DFT results

compound & system & theory & largest chlorine–vanadium–nitrogen bond angle [deg] \\
\hline
gaseous VCl3(NMe2) & name: trichloro(dimethylamido)vanadium & ωB97X-D3(BJ) & 110 \\